| compound | case | theory | remark | result |
|---|---|---|---|---|
| a free-standing (110) film of 8 cation layers cut from polar orthorhombic (Pca21) HfO2 | polar axis c, with 3 × (O replaced by NH) on each face per 36 Å² cell | r2SCAN+rVV10 | not checked against measurements | mean bond length in cation layer 1 (counted from the surface, mean of both faces) 2.090 Å; mean bond length in cation layer 2 (counted from the surface, mean of both faces) 2.115 Å; mean bond length in cation layer 3 (counted from the surface, mean of both faces) 2.141 Å; mean bond length in cation layer 4 (counted from the surface, mean of both faces) 2.125 Å |
| freestanding rutile-type TiO2 (P42/mnm) nanosheet with (101) faces and a thickness of 6 cation layers | 2×1 cell, with 1 H2O taken up on each face per 50 Å² cell | r2SCAN+rVV10 | not checked against measurements | mean bond length in cation layer 1 (counted from the surface, mean of both faces) 1.888 Å; mean bond length in cation layer 2 (counted from the surface, mean of both faces) 1.940 Å; mean bond length in cation layer 3 (counted from the surface, mean of both faces) 1.951 Å |
| freestanding (010)-oriented Hf0.5Zr0.5O2 thin film 6 cation layers thick, cut from the ferroelectric orthorhombic Pca2_1 phase | polar axis c, Hf and Zr in alternate planes, with 4 H2O taken up on each face per 27 Å² cell | r2SCAN+rVV10 | not checked against measurements | mean bond length in cation layer 1 (counted from the surface, mean of both faces) 2.132 Å; mean bond length in cation layer 2 (counted from the surface, mean of both faces) 2.141 Å; mean bond length in cation layer 3 (counted from the surface, mean of both faces) 2.140 Å |
| freestanding (201)-oriented antipolar Pbca ZrO2 thin film with a thickness of 7 cation layers | indexed on a 10.1 × 5.3 × 5.1 Å cell, bare | r2SCAN+rVV10 | not checked against measurements | mean bond length in cation layer 1 (counted from the surface, mean of both faces) 2.058 Å; mean bond length in cation layer 2 (counted from the surface, mean of both faces) 2.137 Å; mean bond length in cation layer 3 (counted from the surface, mean of both faces) 2.165 Å; mean bond length in cation layer 4 (counted from the surface, mean of both faces) 2.175 Å |